α-alumina (R3̄c, #167), phosphorus atom occupying an aluminum lattice site, C3-symmetric defect with net charge -1 | r²SCAN | mean distance from P to 3 O neighbours (for the defect's P) 1.897 Å | net spin moment 1 μB